First-principles data

1. tetragonal Y4ScAg5 (P4/mmm), (110) surface, 9.9 Å thick layer: DFT-r2SCAN WF 3.3 eV
2. orthorhombic CaAuInGa (Cmc2_1), (010) surface, 5.3 Å thick layer: DFT-PBEsol WF 3.3 eV
3. orthorhombic Au3CuIn (Pmmn), (100) surface, 8.3 Å thick layer: DFT-PBEsol WF 4.6 eV
4. Au2Ag3, thin film exposing the (0001) face, slab thickness ca. 12 Å, Miller indices {111} in the underlying cubic lattice, Pd substitution at the outermost Ag positions: LDA+SOC WF 5.6 eV
5. monoclinic AuCuNi3Sn2 (Cm), (010) surface, 9.8 Å thick layer: DFT-r2SCAN WF 4.6 eV
6. TiSiGe (P2/c), (001) surface, 6.3 Å film: DFT-PBEsol WF 4.7 eV
7. rhombohedral Mo2O3 (R-3c), (10-11) surface, 9.7 Å thick layer: DFT-PBEsol WF 4.0 eV
8. Sc2PtPdGa4, thin film exposing the (010) face, ~8 Å thick, indexed on the ordered crystal's axes, outermost Ga replaced by Sn: DFT-r2SCAN WF 4.1 eV
9. tetragonal CaCu2Al2 (P4/nmm), (100) surface, 4.1 Å thick layer: DFT (LDA) WF 3.7 eV
10. tetragonal Fe5Si (P4/mmm), (101) surface, 10.6 Å thick layer: DFT-HSE06 WF 3.7 eV
11. Zr3Te, thin film exposing the (110) face, ≈10 Å thick, Te → S substitution at the outermost Te sites: DFT-HSE06 WF 3.5 eV
12. Si2Te, neutral vacant Si site (Va_Si) (next to 2 Si and 2 Te) in a sheet, 24-site supercell: DFT-PBEsol (remark: doubtful) WF 4.2 eV
13. NbCr2Se6 (C2/m), sheet, 1 layer: rVV10 WF 5.6 eV
14. monoclinic Sc4FeBi (C2/c), (010) surface, 12.4 Å thick layer: DFT-PBEsol WF 3.3 eV
15. LaY4Al2, thin film exposing the (11-20) face, film thickness ~8 Å, plane indexed on the ordered lattice: DFT-PBEsol WF 3.4 eV
16. rhombohedral RhTeS2 (R-3m), (11-20) surface, 10.6 Å thick layer: DFT-PBEsol WF 4.7 eV